Calculated properties

1. MgO$_2$Zn (space group P3m1), (0001)-plane biaxial strain: +3.6%: rigid-ion Morse (force field) (remark: doubtful: it relaxed to a cell whose proportions differ from the given one's by over 8%) strain energy -13.64 meV atom⁻¹, mean in-plane stress σ$_∥$ (positive = tensile) -8.782 GPa
2. Br$_2$O$_5$Ru$_2$Sr$_3$ (space group I4/mmm): LDA average volume per atom 16 Å^3/atom
3. zinc-blende InAs (space group F-43m), +5.4% shear strain between [001] and [110]: PBE+D3 strain energy 8.761 meV atom⁻¹, shearing stress 1.807 GPa
4. yttrium sesquicarbide (space group I-43d): r²SCAN theoretical density 5.071 g/cm3, mean nearest-neighbour distance 1.803 Å, length of lattice vector a 8.244 Å, average nearest-neighbor distance at the 9-coordinate Y site 2.653 Å [experiment: density = 5.09 g/cm³ (Pu2C3 type, X-ray density; prepared at 70 kbar, 1300 C, X-ray diffraction), a = 8.198 Å (Pu2C3 type, polycrystal, 298 K, powder X-ray diffraction)]
5. B$_2$NP (space group P-6m2): PBE+D3 average volume per atom 13 Å^3/atom
6. La2FeAlO6 (space group P4/mmm): GGA-PBE average volume per atom 11 Å^3/atom
7. InN$_3$Y$_2$ (space group P-3m1), uniaxial strain ∥ [0001]: -2%: LDA mean transverse strain ε$_{trans}$ 0.470 %
8. TiNbGe2 (space group Amm2): GGA-PBEsol average volume per atom 16 Å^3/atom
9. CN$_3$Ti$_4$ (space group C2/m), uniaxial strain ∥ [100]: +1.6%: PET-MAD-S 1.6 (machine-learned potential) strain energy 2.710 meV atom⁻¹, tension-positive uniaxial stress 5.632 GPa
10. MgCu7O8 (space group Pm): GGA-PBEsol average nearest-neighbor distance at the 4-coordinate Cu site 1.934 Å
11. Ga$_2$InN$_3$ (space group P6$_3$/mcm): rev-vdW-DF2 average volume per atom 17 Å^3/atom
12. AsNbPTa (space group Imm2), (010)-plane biaxial strain: +1.5%: GGA-PBEsol (remark: doubtful) average DOS within approximately ±0.2 eV of the Fermi level 0.160 states/eV per atom